Calculated properties

Crystal & Symmetry & Case & Functional & Remark & Result \\
\hline
B-Ta2O5 & - & vanadium at the Ta position & HSE06 & the carriers may be the host's own; a charge may not be stable; this method missed its lab check & upper limit of the stable charge-state range 2 e \\
diamond-cubic Ge & Fd-3m & Ag on Ge's site & r2SCAN with HSE06 band edges & a charge may not be stable; a further charge may be stable; this method missed its lab check & upper limit of the stable charge-state range 1 e; lowest charge state that is stable -2 e \\
ZnInGaO4 & R3m & Sb at the Ga position (Sb_Ga) & DD-RSH-CAM & a further charge may be stable & upper limit of the stable charge-state range 2 e; lowest charge state that is stable 0.00 e \\
InAl7N8 & Cm & interstitial Ar, an ordered alloy & DD-RSH-CAM & the carriers may be the host's own; a lower state may be missing; this method missed its lab check & upper limit of the stable charge-state range 2 e; lowest charge state that is stable 0.00 e \\
Ta3N5 & Cmcm & interstitial H & HSE06 & a lower state may be missing & upper limit of the stable charge-state range 1 e; lowest charge state that is stable 0.00 e \\
zinc-blende AlP & F-43m & Ge on Al's site & r2SCAN with HSE06 band edges & a further charge may be stable; this method missed its lab check & upper limit of the stable charge-state range 1 e; lowest charge state that is stable 0.00 e \\
wurtzite GaN & P63mc & Cr on Ga's site & r2SCAN with HSE06 band edges & a charge may not be stable; this method missed its lab check & upper limit of the stable charge-state range 3 e \\
ordered Hf0.5Zr0.5O2 & P-1 & W at the Zr position (W_Zr), ordered alloy & DD-RSH-CAM & - & upper limit of the stable charge-state range 2 e \\
Al7BN8 & Cm & Ge at the Al position (Ge_Al), alloy with ordered site occupancy, 4b crystallographic site with 4 adjacent nitrogen atoms, 1.88 Å away on average & DD-RSH-CAM & a lower state may be missing; this method missed its lab check & upper limit of the stable charge-state range 1 e \\
hexagonal La2O3 & P-3m1 & interstitial K & r2SCAN with HSE06 band edges & a lower state may be missing & upper limit of the stable charge-state range 1 e; lowest charge state that is stable 0.00 e \\
2H-WSe2 & P63/mmc & Ce on W's site & r2SCAN+rVV10 with HSE06 band edges & not checked against measurements & upper limit of the stable charge-state range 0.00 e; lowest charge state that is stable -2 e \\
rhombohedral BaTiO3 & - & Ar at an interstitial site (Ar_i) & HSE06 & the carriers may be the host's own; a lower state may be missing; a charge may not be stable; this method missed its lab check & upper limit of the stable charge-state range 4 e \\